With DFT-LDA, we obtain for (Li, Al)-codoped w-ZnO with Li on 25% and Al on 25% of cation sites (unstressed, one Zn24Li12Al12O48 SQS, uniform polarity inversion across the flat-layer hexagonal state) (remark: not checked against measurements) a switching barrier Eb of 51.4 meV per formula unit, a ΔE(reversed − initial), same dopant site occupancy of 3.5 meV per formula unit and a Ps = ΔP/2 along the c axis of 88.3 μC cm⁻².
With r2SCAN meta-GGA, we obtain for GaN (wurtzite), In content 16.7% of cation sites ((0001) film, equibiaxial strain 0%, one SQS realization (Ga40In8N48), lowest unconstrained path found for polarization switching in 48 f.u.) (remark: not checked against measurements) a switching barrier Eb of 113.1 meV per formula unit.
With HSE06 on r2SCAN+rVV10 geometries, we obtain for Zr-doped wurtzite Al0.75Sc0.25N with Zr on 6.25% of cation sites and charge-compensating vacancies on 2.08% of cation sites ((0001) film, equibiaxial strain -3%, one SQS realization (Al32Sc12Zr3N48), lowest unconstrained path found for polarization switching in 48 f.u.) (remark: not checked against measurements) a switching barrier Eb of 70.5 meV per formula unit.
Calculations on GaN (wurtzite), Gd content 33.3% of cation sites ((0001) film, equibiaxial strain +2%, one SQS realization (Ga32Gd16N48), lowest unconstrained path found for polarization switching in 48 f.u.) with DFT-LDA (remark: not checked against measurements) yield a switching barrier Eb of 51.0 meV per formula unit.
Calculations on wurtzite ZnO with Mn on 8.33% of the cation sites (stress-free, one quasi-random Zn44Mn4O48 cell, lowest unconstrained path found for polarization reversal in 48 formula units) with DFT (PBEsol) (remark: not checked against measurements; a structure has almost no gap, so the k-mesh may be too coarse) yield a switching barrier Eb of 57.7 meV per formula unit.
With DFT-LDA, we obtain for polar orthorhombic (Pca21) Hf0.5Zr0.5O2 with Ba on 6.25% of the cation sites and W on 6.25% of the cation sites (stress-free, single Hf14Zr14Ba2W2O64 special quasirandom structure, lowest-barrier path found without constraints for polarization reversal in 32 formula units) (remark: not checked against measurements) a switching barrier Eb of 9.8 meV per formula unit.
Calculations on polar orthorhombic (Pca21) Hf0.5Zr0.5O2 with Sr on 3.12% of the cation sites and compensating vacancies on 1.56% of the O sites ((001) film at +3% biaxial strain, one quasi-random Zr16Hf15SrO63 cell, uniform polarization reversal with oxygen crossing the cation planes, through Pbcm) with DFT (PBEsol) (remark: not checked against measurements) yield a switching barrier Eb of 155.9 meV per formula unit, a ΔE(reversed − initial), same dopant site occupancy of 0.8 meV per formula unit and a Ps = ΔP/2 along the c axis of 71.2 μC cm⁻².
With r2SCAN meta-GGA, we obtain for polar orthorhombic (space group No. 29) HfO2 co-substituted with Gd (12.5% of cation sites) and Si (6.25% of cation sites) plus compensating O-site vacancies (3.12% of O sites) (0 GPa, one Hf26Gd4Si2O62 quasirandom supercell, spatially uniform +P to −P switching, tetragonal pathway) (remark: not checked against measurements; the polar phase is strongly distorted; includes an atom's hop to another site; the tetragonal structure is distorted) a switching barrier Eb of 79.6 meV per formula unit, a ΔE(reversed − initial), same dopant site occupancy of 17.7 meV per formula unit and a Ps = ΔP/2 along the c axis of 33.5 μC cm⁻².
Calculations on oxygen-doped wurtzite AlN (6.25% of the anion sites) with 2.08% compensating cation vacancies ((0001) film at 0% biaxial strain, Al47N45O3 cell, uniform polarization reversal through the layered hexagonal structure) with DFT (PBEsol) (remark: not checked against measurements) yield a switching barrier Eb of 365.5 meV per formula unit and a ΔE(reversed − initial), same dopant site occupancy of 0.0 meV per formula unit.
With HSE06 on r2SCAN+rVV10 geometries, we obtain for N-substituted o-HfO2 (Pca2₁, polar) with N on 3.12% of anion sites and compensating vacancies on 1.56% of O sites ((001) film, biaxial strain of 0%, Hf32O61N2 cell, homogeneous reversal via Pbcm in which oxygen passes through the cation planes) (remark: not checked against measurements) a switching barrier Eb of 209.5 meV per formula unit.
Calculations on AlN (wurtzite), Y content 8.33% of cation sites ((0001) film, equibiaxial strain +2%, one SQS realization (Al44Y4N48), lowest unconstrained path found for polarization switching in 48 f.u.) with r2SCAN+rVV10 (remark: not checked against measurements) yield a switching barrier Eb of 65.1 meV per formula unit.
Calculations on (Ca, Zr)-codoped w-AlN with Ca on 8.33% and Zr on 8.33% of cation sites ((0001) film, 0% biaxial strain, Al40Ca4Zr4N48 SQS cell, homogeneous polarization switching via the h-BN-like structure) with DFT-LDA (remark: not checked against measurements) yield a switching barrier Eb of 323.2 meV per formula unit, a ΔE(reversed − initial), same dopant site occupancy of 14.3 meV per formula unit and a Ps = ΔP/2 along the c axis of 122.4 μC cm⁻².
With r2SCAN meta-GGA, we obtain for polar orthorhombic (Pca21) Hf0.5Zr0.5O2 with La on 12.5% of the cation sites and Mo on 6.25% of the cation sites (stress-free, single Hf13Zr13La4Mo2O64 special quasirandom structure, lowest-barrier path found without constraints for polarization reversal in 32 formula units) (remark: not checked against measurements; the path passes a structure below both polar states; its saddle is one of uniform reversal) a switching barrier Eb of 1.6 meV per formula unit.
With r2SCAN+rVV10, we obtain for thulium-doped HfO2 in the polar Pca2_1 phase, Tm on 12.5% of cation sites with compensating V_O on 3.12% of O sites (zero external stress, single Hf28Tm4O62 SQS cell, concerted ferroelectric switching by O migration across the cation layers via Pbcm) (remark: not checked against measurements) a switching barrier Eb of 182.8 meV per formula unit, a ΔE(reversed − initial), same dopant site occupancy of 19.8 meV per formula unit and a Ps = ΔP/2 along the c axis of 70.0 μC cm⁻².
With DFT (PBEsol), we obtain for polar orthorhombic (Pca21) HfO2 with La on 6.25% of the cation sites and compensating vacancies on 1.56% of the O sites ((111) film at +2% biaxial strain, one quasi-random Hf30La2O63 cell, lowest unconstrained path found for polarization reversal in 32 formula units) (remark: not checked against measurements) a switching barrier Eb of 33.1 meV per formula unit.
Calculations on polar o-Hf0.5Zr0.5O2 with 12.5% of the cations replaced by Ti (ε = +2% (biaxial), (111) film, Hf14Zr14Ti4O64 SQS supercell, uniform P reversal along the tetragonal-mediated path) with HSE06 on r2SCAN+rVV10 geometries (remark: not checked against measurements) yield a switching barrier Eb of 38.5 meV per formula unit.